Calculated properties

Calculations on C<sub>2</sub>H<sub>4</sub>* → CH<sub>2</sub>CH* + H* on Ir(211) with harmonic transition-state theory on RPBE//rev-vdW-DF2 yield a log10(k<sub>f</sub>/s⁻¹) at 200 °C of 10.6, a log10(k<sub>f</sub>/s⁻¹) at 300 °C of 11.0, a log10(k<sub>f</sub>/s⁻¹) at 400 °C of 11.3, a log10 k<sub>b</sub> (s⁻¹ per site, unit coverages) at 300 °C of 7.2 and a log10 γ at 300 °C, γ = reaction probability per gas-surface collision of 0.0.
With harmonic transition-state theory on optB88-vdW//rev-vdW-DF2, we obtain for the N<sub>2</sub>H<sub>4</sub>* → 2 NH<sub>2</sub>* step on Ru(0001) bearing an adlayer of 9.8 NH/nm² (surface cell area 1.02 nm²) (remark: the same calculation in rev-vdW-DF2 missed its lab check on clean surfaces' barriers; the layer rearranges into a higher form than its reference, and a lower one may exist; the barrier may be too high, as the path starts above the reactants' lowest state) a log10(k<sub>f</sub>/s⁻¹) at 200 °C of 7.6, a log10(k<sub>f</sub>/s⁻¹) at 300 °C of 8.4, a log10(k<sub>f</sub>/s⁻¹) at 400 °C of 9.0 and a log10 k<sub>b</sub> (s⁻¹ per site, unit coverages) at 300 °C of -0.4.
Calculations on the dissociation of adsorbed SiFCH<sub>3</sub> into adsorbed CH<sub>3</sub> and SiF on the Si-terminated TaSi<sub>2</sub>(10-12) surface with harmonic transition-state theory on r2SCAN+rVV10//rev-vdW-DF2 (remark: the same calculation in rev-vdW-DF2 missed its lab check on barriers; the barrier may be too low, as DFT didn't follow the whole path) yield a log10(k<sub>f</sub>/s⁻¹) at 200 °C of 2.1, a log10(k<sub>f</sub>/s⁻¹) at 300 °C of 3.8, a log10(k<sub>f</sub>/s⁻¹) at 400 °C of 5.0 and a log10 k<sub>b</sub> (s⁻¹ per site, unit coverages) at 300 °C of 1.0.
Calculations on the reaction CH3CH* → CH2CH* + H* on Si-terminated ZrSi2(021) (axes c < a < b) with harmonic transition-state theory on RPBE//rev-vdW-DF2 yield a log10(k<sub>f</sub>/s⁻¹) at 200 °C of 6.6, a log10(k<sub>f</sub>/s⁻¹) at 300 °C of 7.7, a log10(k<sub>f</sub>/s⁻¹) at 400 °C of 8.4 and a log10 k<sub>b</sub> (s⁻¹ per site, unit coverages) at 300 °C of 5.2.
Calculations on the elementary step MoO(C<sub>2</sub>H<sub>5</sub>)F<sub>3</sub>* + * → MoOF<sub>3</sub>* + C<sub>2</sub>H<sub>5</sub>* on Mo(110) with harmonic transition-state theory on RPBE//rev-vdW-DF2 yield a log10(k<sub>f</sub>/s⁻¹) at 200 °C of 7.8, a log10(k<sub>f</sub>/s⁻¹) at 300 °C of 8.7, a log10(k<sub>f</sub>/s⁻¹) at 400 °C of 9.4 and a log10 k<sub>b</sub> (s⁻¹ per site, unit coverages) at 300 °C of 1.5.
Calculations on the reaction MoOI2* → MoI2* + O* on Si-terminated hexagonal MoSi2(10-11) with harmonic transition-state theory on RPBE//rev-vdW-DF2 yield a log10(k<sub>f</sub>/s⁻¹) at 200 °C of 5.6, a log10(k<sub>f</sub>/s⁻¹) at 300 °C of 6.9, a log10(k<sub>f</sub>/s⁻¹) at 400 °C of 7.8 and a log10 k<sub>b</sub> (s⁻¹ per site, unit coverages) at 300 °C of 6.7.
With harmonic transition-state theory on r2SCAN+rVV10//rev-vdW-DF2, we obtain for the AlH(CH<sub>3</sub>)<sub>2</sub>F* + TiF<sub>3</sub>* → Al(CH<sub>3</sub>)<sub>2</sub>F* + TiHF<sub>3</sub>* step on the (110) surface of Al<sub>3</sub>Ti with Al termination (remark: the same calculation in rev-vdW-DF2 missed its lab check on barriers; may include the slab's own magnetism) a log10 of the forward rate constant in site⁻¹ s⁻¹ at 200 °C and unit coverages of 8.5, a log10 of the forward rate constant in site⁻¹ s⁻¹ at 300 °C and unit coverages of 9.2 and a log10 of the forward rate constant in site⁻¹ s⁻¹ at 400 °C and unit coverages of 9.7.
Calculations on the reaction CH2CN* → CHCN* + H* on Si-terminated NiSi2(111) with harmonic transition-state theory on optB88-vdW//rev-vdW-DF2 (remark: the same calculation in rev-vdW-DF2 missed its lab check on barriers) yield a log10(k<sub>f</sub>/s⁻¹) at 200 °C of 1.2, a log10(k<sub>f</sub>/s⁻¹) at 300 °C of 3.2, a log10(k<sub>f</sub>/s⁻¹) at 400 °C of 4.6 and a log10 k<sub>b</sub> (s⁻¹ per site, unit coverages) at 300 °C of 4.9.
With harmonic transition-state theory on RPBE//rev-vdW-DF2, we obtain for the reaction MoCl* + H* → Mo* + HCl* on Mo/N-terminated β-Mo2N(001) a log10 of the forward rate constant in site⁻¹ s⁻¹ at 200 °C and unit coverages of -18.8, a log10 of the forward rate constant in site⁻¹ s⁻¹ at 300 °C and unit coverages of -13.3, a log10 of the forward rate constant in site⁻¹ s⁻¹ at 400 °C and unit coverages of -9.4 and a log10 k<sub>b</sub> (s⁻¹ per site, unit coverages) at 300 °C of 8.3.
With harmonic transition-state theory on r2SCAN+rVV10//rev-vdW-DF2, we obtain for the dissociation of adsorbed CH<sub>3</sub>OH into adsorbed CH<sub>2</sub>OH and H on the Co/Si-terminated CoSi(100) surface (remark: the same calculation in rev-vdW-DF2 missed its lab check on barriers; the slab's lower magnetic state isn't used) a log10(k<sub>f</sub>/s⁻¹) at 200 °C of 3.1, a log10(k<sub>f</sub>/s⁻¹) at 300 °C of 4.8, a log10(k<sub>f</sub>/s⁻¹) at 400 °C of 6.0, a log10 k<sub>b</sub> (s⁻¹ per site, unit coverages) at 300 °C of 7.8 and a log10 γ at 300 °C, γ = reaction probability per gas-surface collision of -3.3.
Calculations on the reaction RhO(Cp)* → RhO* + (Cp)* on Rh(211) with harmonic transition-state theory on RPBE//rev-vdW-DF2 (remark: a bond is so stretched that an adsorbate may be little more than its pieces; the saddle has no imaginary mode on a rigid slab) yield a log10(k<sub>f</sub>/s⁻¹) at 200 °C of 11.2, a log10(k<sub>f</sub>/s⁻¹) at 300 °C of 11.5 and a log10(k<sub>f</sub>/s⁻¹) at 400 °C of 11.8.
With harmonic transition-state theory on RPBE//rev-vdW-DF2, we obtain for loss of one H atom from adsorbed SiHBr<sub>2</sub> to the surface, forming SiBr<sub>2</sub>* and H*, on Si-terminated TiSi<sub>2</sub> (C54) (111) a log10(k<sub>f</sub>/s⁻¹) at 200 °C of 11.3, a log10(k<sub>f</sub>/s⁻¹) at 300 °C of 11.5, a log10(k<sub>f</sub>/s⁻¹) at 400 °C of 11.7 and a log10 k<sub>b</sub> (s⁻¹ per site, unit coverages) at 300 °C of 10.9.